[SevenNet-0 (machine-learned potential)] BaSrSbI (R3m): lowest optical phonon at the zone centre (negative if imaginary) = 52.32 cm⁻¹
[HSE] Cr2MnV5 (I4/mmm): lowest optical phonon at the zone centre (negative if imaginary) = 179.2 cm⁻¹
[SevenNet-0 (machine-learned potential)] Mg5PrY2 (I4/mmm): lowest optical phonon at the zone centre (negative if imaginary) = 67.33 cm⁻¹
[GGA-PBEsol] YAgSe2 (R-3m): lowest optical phonon at the zone centre (negative if imaginary) = 50.18 cm⁻¹